Compound  Symmetry  Functional  Remark  ΔE_mix vs. I4/mcm CaTaNO₂ and I4/mcm ZnTaNO₂ [meV/atom]
CaZnTa2N2O4  I-42m  MACE-MPA-0+D3(BJ) (machine-learned potential)  doubtful: the cell and its end members may not have kept one structure  -3.376